GeSiO$_{4}$ (space group Cmmm, No. 65), (0 1 0)-oriented surface, 12.2 Å film | HSE03 | conduction band minimum below the vacuum level 4.94 eV